crystal & symmetry & system & expt. & functional & remark & result \\
\hline
HfSi3 & Cmcm & - & - & DFT-r2SCAN & - & average volume per atom 16.1 Å³/atom \\
D03 Fe3Ga & Fm-3m & double counting: fixed, bands: r2scan, kelvin: 600 & - & r²SCAN+DMFT at 600 K with a fixed double counting & - & spectral weight on magnetic ions normalised to the total at the poorer edge of the DMFT energy gap, assigned 0 if there is no gap or a broad band sets it 0.00 %; mean persistent Fe moment (DMFT) 1.39 Bohr magnetons \\
AlSi2Bi & P1 & - & - & r²SCAN+rVV10 & - & mass per unit volume 5.28 g cm⁻³; energy above the convex hull of competing phases 65 meV/atom; atomisation energy per atom 3.92 eV atom⁻¹; density of states at the Fermi level 0.19 per eV per atom \\
N$_2$NiZr & P3m1 & - & - & DFT-r2SCAN & - & average volume per atom 12.1 Å³/atom \\
CoMg$_3$O$_{20}$Ru$_3$SbU$_2$ & Cmm2 & - & - & DFT-r2SCAN & - & average volume per atom 11.2 Å³/atom \\
Ge$_3$O$_8$Sr$_2$ & C2/m & (22-1) facet & - & DFT-r2SCAN & - & E$_{surf}$ 0.69 J/m² \\
BeCaMn$_3$O$_8$ & R-3m & - & - & DFT-HSE06 & - & net magnetic moment μ 0.00 μ_B/atom \\
FeO$_{10}$SbTm$_4$ & Pm & - & - & r²SCAN+U & 4f moments left out & net magnetic moment μ 0.00 μ_B/atom \\
NOYZn & P3m1 & - & - & DFT-r2SCAN & - & average volume per atom 13.4 Å³/atom \\
CoS$_6$TiW$_2$ & P6$_3$/mcm & - & - & r²SCAN+rVV10 & - & net magnetic moment μ 0.00 μ_B/atom \\
C$_2$CrNb & R-3m & - & - & DFT-r2SCAN & - & shear modulus 204 GPa; E 487 GPa \\
GaMo$_3$O$_6$ & C2/m & - & - & DFT-r2SCAN & the magnetic order is undecided & net magnetic moment μ 0.02 μ_B/atom \\
BaMg$_2$Te$_3$ & P-3m1 & - & - & DFT-r2SCAN & - & average volume per atom 31.6 Å³/atom \\
B$_2$RhSc$_3$ & Pmmm & - & - & DFT-r2SCAN & the magnetic order is undecided & largest atom-resolved magnetic moment 0.70 Bohr magnetons; magnetisation μ$_{0M}$ 0.00 T; unsigned degree of spin polarisation at E$_F$ 0.00 %; energy of the lowest non-ferromagnetic order relative to the ferromagnetic state -3 meV per magnetic atom \\
AlFe$_3$O$_6$ & R3 & - & - & DFT-r2SCAN & - & bulk elastic modulus 221 GPa \\
Mn$_2$O$_6$Tc & P-31m & - & - & DFT-HSE06 & - & calculated energy gap 2.21 eV \\
In$_2$N$_4$SiZn & I-4 & - & - & DFT-r2SCAN & - & net magnetic moment μ 0.00 μ_B/atom \\
PtS$_2$Zn & P4$_2$/mmc & - & - & r²SCAN+rVV10 & - & mass per unit volume 7.11 g cm⁻³; energy above the convex hull of competing phases 101 meV/atom; atomisation energy per atom 4.13 eV atom⁻¹ \\
AlCo$_4$HfMoZn & P4/mmm & double counting: fixed, bands: pbesol, kelvin: 600 & - & PBEsol+DMFT at 600 K with a fixed double counting & - & spectral weight on magnetic ions normalised to the total at the poorer edge of the DMFT energy gap, assigned 0 if there is no gap or a broad band sets it 0.00 % \\
Al$_2$Ge & P-4m2 & - & - & DFT-r2SCAN & - & average volume per atom 22.5 Å³/atom \\
RbInGeCl6 & P21/c & - & - & DFT-r2SCAN & - & E$_f$ -1.45 eV atom⁻¹ \\
MnO$_2$Ru$_3$Zn$_2$Zr$_6$ & R-3m & - & - & DFT-r2SCAN & - & E$_f$ -1.14 eV atom⁻¹ \\
HgSn8 & R-3m & - & - & r²SCAN+rVV10 & - & average volume per atom 36.3 Å³/atom \\
sodium metaniobate & P-1 & - & NaNbO3 (orthorhombic, Pbcm): density 4.55 g/cm³ & DFT-r2SCAN & - & mass per unit volume 3.30 g cm⁻³; energy above the convex hull of competing phases 155 meV/atom; atomisation energy per atom 5.79 eV atom⁻¹ \\